With HSE06 hybrid DFT, we obtain for the (101) surface of TiSnS3 (space group Pnma) (ending in Sn over S and S, from the bulk band edges) an ionization energy of 4.95 eV. Calculations on a native strontium interstitial in O4 Sn1 Sr2 (space group Cmce, #64) (in the growth that favours it most) with r²SCAN with HSE06 band edges (remark: further charges may be stable) yield a charge-state +2 formation energy (E_F at the VB maximum) of -2.61 eV, a charge-state +1 formation energy (E_F at the VB maximum) of 1.92 eV and a charge-state 0 formation energy (E_F at the VB maximum) of 6.50 eV. With r²SCAN+U, we obtain for a neutral oxygen vacancy in Cr1 O6 Sc1 Sr3 (space group R3̄c, #167) (O-rich) a change in total magnetic moment of 0.0 Bohr magnetons. With HSE06 hybrid DFT, we obtain for a (1 0 1)-oriented surface of Br3 H3 N1 Sc1 (space group P1̄, #2) (H termination above H and Br, from the bulk band edges) an ionization energy of 7.32 eV. With r2SCAN meta-GGA, we obtain for the (010) surface of Ca3Ag2In4 (space group C2/m) (ending in Ca3Ag2In4 over Ca3Ag2In4) an isotropic part of the surface stress tensor (positive for tension) of 0.9 N/m. Calculations on a dilute B solute on N's site in Mo2N (space group I41/amd) with r2SCAN meta-GGA yield an enthalpy of solution at saturation of 1.19 eV and a solute misfit volume of 2.3 Å³ per solute atom. Calculations on a (1 1 0)-oriented surface of heterosite FePO₄ (half a plane of O termination above Fe, half a plane of O and P) with r²SCAN+U yield a surface energy σ of 0.96 J/m2. Calculations on Zr migration by the interstitial mechanism in Ge (diamond-cubic, charge +2, unpaired electrons: 2) with RPA+ on HSE06's orbitals (remark: The program warned of gap_may_close) yield a 3D migration barrier of 1.66 eV. Calculations on a (101̄0)-oriented surface of Al1 Cd1 Gd3 S7 (space group P6₃, #173) (half a plane of Cd termination above S) with r2SCAN meta-GGA yield a m_loc of the uppermost Gd sites of 6.96 Bohr magnetons. With r2SCAN meta-GGA, we obtain for Ti on Mg's site next to a vacancy of O in MgO (space group Fm-3m) a (+3/+2) charge transition level above the VBM of 1.78 eV, a (+2/+1) charge transition level above the VBM of 2.62 eV, a (+1/0) charge transition level above the VBM of 3.84 eV and a (0/−1) charge transition level above the VBM of 5.40 eV. With r2SCAN meta-GGA, we obtain for the (010) surface of Hf2CuSi4 (space group Cmcm) (ending in Si over Hf) a work function of 4.21 eV. Calculations on a silicon vacancy in chalcopyrite ZnSiSb₂ with r²SCAN+rVV10 with HSE06 band edges (remark: further charges may be stable) yield a (0/−3) charge transition level above the VBM of 0.54 eV and a (0/−3) charge transition level below the CBM of 0.64 eV. Calculations on Mg migration by the vacancy mechanism in Mg2CdTeSe2 (space group Cmc21) (charge: 2, path: the easiest) with r²SCAN+rVV10 on a learned potential's paths yield an E_m of 0.74 eV. Calculations on the (001) surface of Pt3Si (space group C2/m) (ending in half a plane of Pt over Pt) with r2SCAN meta-GGA yield a surface energy σ of 1.82 J/m2. Calculations on fluorine on the oxygen site in Er1 F1 Mo1 O4 (space group P2₁/c, #14) (site 4e at 0.31 0.22 0.29, in the growth that favours it most) with r²SCAN with HSE06 band edges (remark: further charges may be stable) yield a charge-state +1 formation energy (E_F at the VB maximum) of -2.17 eV and a charge-state 0 formation energy (E_F at the VB maximum) of 1.70 eV. Calculations on germanium replacing phosphorus in Fe2 Mo1 P12 (space group Pbcn, #60) (site 8d at 0.17 0.02 0.8) with HSE06 hybrid DFT yield a (0/−1) charge transition level above the VBM of 0.24 eV and a (0/−1) charge transition level below the CBM of 0.40 eV. Calculations on samarium replacing lanthanum in tetragonal LaOF (space group P4/nmm, #129) (in the growth that favours it most) with r²SCAN with HSE06 band edges yield an energy of defect formation with the Fermi level at the gap centre of 0.21 eV. With r²SCAN with HSE06 band edges, we obtain for La on Al's site in La4Al2O9 (space group P21/c) (site 4e at 0.15 0.19 0.62) a (+1/0) charge transition level above the VBM of 1.06 eV, a (+1/0) charge transition level below the CBM of 4.65 eV, a (0/−1) charge transition level above the VBM of 4.96 eV, a (0/−1) charge transition level below the CBM of 0.75 eV, a (−1/−2) charge transition level above the VBM of 5.40 eV and a (−1/−2) charge transition level below the CBM of 0.31 eV. With r²SCAN+rVV10, we obtain for a (1 0 0)-oriented surface of As1 Ga4 Sb3 (space group P4̄3m, #215) (half a plane of SbAs termination above 2 Ga) a Δz of surface Sb (positive away from the slab center) of 0.17 Å and a Δz of surface As (positive away from the slab center) of -0.06 Å. With r2SCAN meta-GGA, we obtain for a (1 0 0)-oriented surface of skutterudite LaRu₄P₁₂ (4 P termination above 4 Ru) a work function of 4.92 eV. With r2SCAN meta-GGA, we obtain for a (0 0 1)-oriented surface of Ba1 Ge2 Ru2 (space group Fddd, #70) (BaGe₂ termination above 2 Ru) a work function of 2.75 eV. Calculations on interstitial H in AgAl3As2Te2 (space group P-4m2) with r²SCAN+rVV10 with HSE06 band edges yield a (+1/−1) charge transition level above the VBM of 0.31 eV and a (+1/−1) charge transition level below the CBM of 1.22 eV. With HSE06 hybrid DFT, we obtain for a (1 1 1)-oriented surface of galena (PbS) (half a plane of Pb termination above S, from the bulk band edges) an ionization energy of 3.94 eV. Measurements on PbS (Fm-3m) find an ionisation energy of 5 eV (photoemission threshold). With r²SCAN with HSE06 band edges, we obtain for S on F's site in Ba3Sc(CO3)F7 (space group Cmcm) (site 16h at 0.12 0.24 0.5) (remark: further charges may be stable) a (+3/+2) charge transition level above the VBM of 1.19 eV, a (+3/+2) charge transition level below the CBM of 5.96 eV, a (+2/+1) charge transition level above the VBM of 1.49 eV, a (+2/+1) charge transition level below the CBM of 5.66 eV, a (+1/0) charge transition level above the VBM of 2.00 eV and a (+1/0) charge transition level below the CBM of 5.15 eV.